compound	system	method	remark	result
amorphous SiO₂ surface bearing 4.1 OH groups per nm²	reaction O-H* + MoCp2H2 → O-MoH(C5H5)2* + H2 (MoCp2H2 = bis(cyclopentadienyl)dihydridomolybdenum), cell footprint 1.45 nm²	r2SCAN+rVV10	this method missed its lab check on barriers; a higher saddle may lie on the way; one patch of a glass that a learned potential made; the reference surface relaxed to a lower form; the slab has a lower form; the surface rearranged as it relaxed	saddle-point energy relative to the isolated reactants 0.21 eV
amorphous Al₂O₃ surface bearing 7.2 OH groups per nm²	reaction O-[C4H12NSi]* + MoCp2H2 → O-MoH(C5H5)2* + [C4H12NSi]H (MoCp2H2 = bis(cyclopentadienyl)dihydridomolybdenum) at a full inhibitor layer of bis(dimethylamino)dimethylsilane (bound by SiMe2(NMe2)2 + H* → SiC4H12N* + C2H7N; 1.8 per nm²), cell footprint 1.11 nm²	optB88-vdW//r2SCAN+rVV10	not checked against measurements; from a constrained structure, not a true saddle; one patch of a glass that a learned potential made; the slab has a lower form; the true top may be higher	saddle-point energy relative to the isolated reactants 2.21 eV; Ea from the adsorbed state 2.99 eV
bare W(110)	reaction [S]* + Mo(NMe2)4 → NMe2* + [S]Mo(NMe2)3* (Mo(NMe2)4 = tetrakis(dimethylamido)molybdenum) at a full inhibitor layer of butanethiol (bound by BuSH → C4H9* + S* + ½ H2; 2.7 per nm²), 1.48 nm² cell	r2SCAN+rVV10	not checked against measurements; the top may be a constrained point on the way into the layer	saddle-point energy relative to the isolated reactants -0.03 eV
clean Ru(0001)	reaction Ru(EtCp)2 → C14H17Ru* + H* (by C-H scission; Ru(EtCp)2 = bis(ethylcyclopentadienyl)ruthenium) at a full inhibitor layer of hexanethiol (bound by HexSH → C6H13S* + ½ H2; 5.7 per nm²), less one molecule per cell,, cell footprint 1.57 nm²	r2SCAN+rVV10	not checked against measurements	saddle-point energy relative to the isolated reactants 0.96 eV; Ea from the adsorbed state 1.52 eV; ΔETS, inhibited minus uninhibited surface, each at its best site 3.25 eV; E(adsorbed products) − E(separated reactants) 0.21 eV